Calculated properties

Task: estimate the r²SCAN result for the recoil ejection of H from the surface of HCl-modified Si(100) (3.4 HCl nm⁻² added to the bare p(2×2) buckled-dimer surface) (H coordinated to 1 Si of the surface, topmost atom 0.52 Å higher, H kicked straight out along the normal, lateral cell area 1.18 nm², 0 K) (remark: this method missed its lab check on differences between elements' cohesive energies).
Answer: ΔE for removal of neutral H to infinity (all atoms frozen) 3.52 eV

Q: What does r²SCAN+rVV10 on r²SCAN geometries give for the recoil ejection of H from the surface of (100) face of Si0.5Ge0.5, 2×1 reconstructed and covered with one hydrogen per dimer atom, after gaining 0.8 HCl units per square nanometer (H coordinated to 1 Ge of the surface, topmost atom 0.41 Å higher, H kicked straight out along the normal, lateral cell area 1.22 nm², 0 K) (remark: not checked against measurements)?
A: The ΔE for removal of neutral H to infinity (all atoms frozen) is 3.19 eV.

Task: estimate the HSE06 on r²SCAN geometries result for the recoil ejection of HfCl from the surface of chlorinated HfO2(-111) (monoclinic) with 2.3 terminal Cl and 6.9 bridging Cl per square nanometre (collective outward-normal kick to HfCl including bridging ligands, 4 Hf-O, 2 Hf-Cl and 2 Cl-Hf surface bonds, Hf 2.16 Å below the highest atom, 1.31 nm² cell, 0 K) (remark: not checked against measurements).
Answer: E_removal (neutral HfCl to infinite separation, unrelaxed) 19.01 eV

Task: estimate the PBEsol on r²SCAN geometries result for the recoil ejection of F from the surface of initially clean Al(100) with 6.3 F atoms added per nm² (T = 0 K, cell area A = 1.27 nm², outward recoil ⊥ surface, outermost F bound to 1 surface Al) (remark: the same calculation in r2SCAN missed its lab check on differences between elements' cohesive energies).
Answer: ΔE for removal of neutral F to infinity (all atoms frozen) 7.36 eV

Task: estimate the r²SCAN result for the recoil ejection of N from the surface of initially clean Cu(110) with 16.7 N atoms added per nm² (N atom 0.05 Å below the topmost atom, with 4 N-Cu bonds to the surface, recoil along the outward surface normal, 0.72 nm² cell, 0 K) (remark: this method missed its lab check on differences between elements' cohesive energies).
Answer: ΔE for removal of neutral N to infinity (all atoms frozen) 5.63 eV

Q: What does r²SCAN+rVV10 on r²SCAN geometries give for the recoil ejection of O from the surface of initially bare Ge(100), with buckled dimers (p(2×2)), then modified (added O: 1.6 per nm²) (kick along the outward normal to the O atom, which has 2 O-Ge bonds to the surface and lies 0.10 Å below the highest atom, 1.28 nm² cell at 0 K) (remark: the same calculation in r2SCAN missed its lab check on differences between elements' cohesive energies)?
A: The ΔE for removal of neutral O to infinity (all atoms frozen) is 6.20 eV.

Q: What does PBEsol on r²SCAN geometries give for the recoil ejection of SiO from the surface of initially bare β-Si3N4(10-10), then modified (2 N replaced by 3 O: 3.0 per nm²) (kick along the outward normal to the group SiO as a whole with ligands that it shared with its neighbours, which has 1 Si-N, 2 Si-O and 1 O-Si bonds to the surface and whose Si lies 1.04 Å below the highest atom, 1.32 nm² cell at 0 K) (remark: not checked against measurements)?
A: The E_removal (neutral SiO to infinite separation, unrelaxed) is 15.09 eV.